Task: estimate the r2SCAN and HSE06 result for GdY15O24 (C2).
Answer: stiffness coefficient c46 -0.1 GPa

Task: estimate the r2SCAN+rVV10 and r2SCAN result for 4H-SnSe2 (P63mc).
Answer: stiffness coefficient c11 112 GPa, stiffness coefficient c12 30.3 GPa, stiffness coefficient c13 12.3 GPa, stiffness coefficient c33 28.2 GPa and stiffness coefficient c44 9.6 GPa

Task: estimate the r2SCAN result for MgO5SnSr2 (Cmc21).
Answer: stiffness coefficient c44 67.2 GPa, stiffness coefficient c55 37.2 GPa and stiffness coefficient c66 67.8 GPa

Task: estimate the r2SCAN result for Bi3O9SbTi (P21).
Answer: stiffness coefficient c44 52.7 GPa, stiffness coefficient c55 67.6 GPa, stiffness coefficient c66 77.2 GPa, stiffness coefficient c15 -1.4 GPa, stiffness coefficient c25 5.3 GPa and stiffness coefficient c35 -9.8 GPa

Task: estimate the r2SCAN+rVV10 and r2SCAN result for HgCdTe2 (Cm).
Answer: stiffness coefficient c44 17.2 GPa, stiffness coefficient c55 14.2 GPa, stiffness coefficient c66 9.8 GPa, stiffness coefficient c15 2.1 GPa, stiffness coefficient c25 4.6 GPa and stiffness coefficient c35 -6.6 GPa

Task: estimate the r2SCAN+rVV10 and r2SCAN result for BeCN2 (Cm).
Answer: stiffness coefficient c11 38.7 GPa, stiffness coefficient c12 12.8 GPa, stiffness coefficient c13 62.4 GPa, stiffness coefficient c22 778 GPa, stiffness coefficient c23 130 GPa and stiffness coefficient c33 635 GPa

Task: estimate the r2SCAN result for cubic N4Zr3.
Answer: stiffness coefficient c11 361 GPa, stiffness coefficient c12 109 GPa and stiffness coefficient c44 99.5 GPa

Q: What does PBEsol+U give for NiO6RhTe (P42nm)?
A: The stiffness coefficient c11 is 251 GPa, the stiffness coefficient c12 is 186 GPa, the stiffness coefficient c13 is 143 GPa, the stiffness coefficient c33 is 420 GPa, the stiffness coefficient c44 is 86.9 GPa and the stiffness coefficient c66 is 190 GPa.

Task: estimate the r2SCAN result for AsGa3S3 (Cm).
Answer: stiffness coefficient c46 3.7 GPa

Q: What does r2SCAN give for CdCu2S4Si (Pmn21)?
A: The stiffness coefficient c11 is 125 GPa, the stiffness coefficient c12 is 63.0 GPa, the stiffness coefficient c13 is 55.1 GPa, the stiffness coefficient c22 is 116 GPa, the stiffness coefficient c23 is 49.7 GPa and the stiffness coefficient c33 is 151 GPa.

Q: What does r2SCAN give for Ag5AuF4 (Cm)?
A: The stiffness coefficient c11 is 138 GPa, the stiffness coefficient c12 is 89.4 GPa, the stiffness coefficient c13 is 56.7 GPa, the stiffness coefficient c22 is 102 GPa, the stiffness coefficient c23 is 53.1 GPa and the stiffness coefficient c33 is 93.9 GPa.

Q: What does r2SCAN+rVV10 and r2SCAN give for C3H5N5O3Zn (Cc)?
A: The stiffness coefficient c11 is 83.7 GPa, the stiffness coefficient c12 is 39.8 GPa, the stiffness coefficient c13 is 29.3 GPa, the stiffness coefficient c22 is 64.8 GPa, the stiffness coefficient c23 is 23.9 GPa and the stiffness coefficient c33 is 41.9 GPa.

Q: What does r2SCAN give for BIBO (B3BiO6)?
A: The stiffness coefficient c44 is 14.0 GPa, the stiffness coefficient c55 is 79.8 GPa, the stiffness coefficient c66 is 72.6 GPa, the stiffness coefficient c15 is -61.3 GPa, the stiffness coefficient c25 is 9.7 GPa and the stiffness coefficient c35 is -59.9 GPa.

Task: estimate the r2SCAN+rVV10 and r2SCAN result for CuAlTe2 (Pm).
Answer: stiffness coefficient c11 86.9 GPa, stiffness coefficient c12 -0.6 GPa, stiffness coefficient c13 12.0 GPa, stiffness coefficient c22 95.9 GPa, stiffness coefficient c23 11.6 GPa and stiffness coefficient c33 23.1 GPa

Task: estimate the r2SCAN+U and HSE06 result for CrNb3O24P6 (R3).
Answer: stiffness coefficient c15 -0.4 GPa

Q: What does r2SCAN+rVV10 and r2SCAN give for C4H7KO6 (Cc)?
A: The stiffness coefficient c46 is -3.7 GPa.

Q: What does r2SCAN+rVV10 and r2SCAN give for As3Ga5Se3 (Pmm2)?
A: The stiffness coefficient c11 is 121 GPa, the stiffness coefficient c12 is 13.9 GPa, the stiffness coefficient c13 is 35.5 GPa, the stiffness coefficient c22 is 116 GPa, the stiffness coefficient c23 is 35.5 GPa and the stiffness coefficient c33 is 82.2 GPa.

Task: estimate the r2SCAN result for Ge3P4 (P-43m).
Answer: stiffness coefficient c11 113 GPa, stiffness coefficient c12 39.8 GPa and stiffness coefficient c44 58.7 GPa

Q: What does r2SCAN give for PtGeSe (Pca21)?
A: The stiffness coefficient c11 is 272 GPa, the stiffness coefficient c12 is 69.5 GPa, the stiffness coefficient c13 is 67.3 GPa, the stiffness coefficient c22 is 259 GPa, the stiffness coefficient c23 is 62.2 GPa and the stiffness coefficient c33 is 279 GPa.

Q: What does r2SCAN give for AsO24P6Ta3 (R3)?
A: The stiffness coefficient c11 is 104 GPa, the stiffness coefficient c12 is 30.1 GPa, the stiffness coefficient c13 is 38.3 GPa, the stiffness coefficient c33 is 72.5 GPa, the stiffness coefficient c44 is 47.4 GPa and the stiffness coefficient c14 is -11.0 GPa.

Task: estimate the r2SCAN+U and HSE06 result for NiSnO3 (R3c).
Answer: stiffness coefficient c11 327 GPa, stiffness coefficient c12 147 GPa, stiffness coefficient c13 134 GPa, stiffness coefficient c33 280 GPa, stiffness coefficient c44 103 GPa and stiffness coefficient c14 -3.9 GPa

Q: What does r2SCAN give for cubic K2O3Sn2?
A: The stiffness coefficient c11 is 48.4 GPa, the stiffness coefficient c12 is 15.5 GPa and the stiffness coefficient c44 is 20.7 GPa.

Task: estimate the r2SCAN result for LaY3O6 (C2).
Answer: stiffness coefficient c11 217 GPa, stiffness coefficient c12 107 GPa, stiffness coefficient c13 91.1 GPa, stiffness coefficient c22 203 GPa, stiffness coefficient c23 108 GPa and stiffness coefficient c33 218 GPa

Task: estimate the r2SCAN+U and HSE06 result for CoO6RuSr (P312).
Answer: stiffness coefficient c11 234 GPa, stiffness coefficient c12 123 GPa, stiffness coefficient c13 59.5 GPa, stiffness coefficient c33 113 GPa, stiffness coefficient c44 39.0 GPa and stiffness coefficient c15 -18.8 GPa